Simulation summary

(2×1) Si(001) at zero adsorbate coverage, reaction SiH3Cl(g) → SiH2Cl* + H* (dissociative adsorption) at facing atoms of two dimer rows (bare Si and bare Si), 2.36 nm² cell | rev-vdW-DF2//r2SCAN+rVV10 (remark: not checked against measurements) | ΔE_ads of the pre-reaction complex (negative when bound): -0.45 eV | ΔE from reactants at infinite separation to product: -1.72 eV